Calculated properties

## Ta$_{3}$Ge [P4$_{2}$/n]
r2SCAN results
percentage change in lattice constant a for a volume change of 1%: 0.32
percent change in lattice parameter c per 1% change in volume: 0.37

## alpha-ZrSi [Pnma]
r2SCAN results
percentage change in lattice constant a for a volume change of 1%: 0.36
percentage b-axis strain at 1% volumetric strain: 0.33
percent change in lattice parameter c per 1% change in volume: 0.31

## WMo3Se8 [P-6m2]
r2SCAN+rVV10 results
percentage change in lattice constant a for a volume change of 1%: 0.13
percent change in lattice parameter c per 1% change in volume: 0.74

## Na$_{3}$BeAlSi$_{2}$O$_{8}$ [P2$_{1}$2$_{1}$2]
r2SCAN results
percentage change in lattice constant a for a volume change of 1%: 0.32
percentage b-axis strain at 1% volumetric strain: 0.33
percent change in lattice parameter c per 1% change in volume: 0.35

## copper chromium disulfide (CuCrS$_{2}$) [R3m]
r2SCAN results
percentage change in lattice constant a for a volume change of 1%: 0.40
percent change in lattice parameter c per 1% change in volume: 0.21

## Pt2Al3 [P-3m1]
r2SCAN results
percentage change in lattice constant a for a volume change of 1%: 0.35
percent change in lattice parameter c per 1% change in volume: 0.31

## titanium trisulfide (TiS$_{3}$) [P2$_{1}$/m]
r2SCAN+rVV10 results
percentage change in lattice constant a for a volume change of 1%: 0.27
percentage b-axis strain at 1% volumetric strain: 0.13
percent change in lattice parameter c per 1% change in volume: 0.60

## rutile niobium dioxide [P4$_{2}$/mnm]
r2SCAN results
percentage change in lattice constant a for a volume change of 1%: 0.29
percent change in lattice parameter c per 1% change in volume: 0.42